With r2SCAN, we obtain for Ca5Pb3Zr8O24 (space group R3, No. 146) a B_0 of 148 GPa.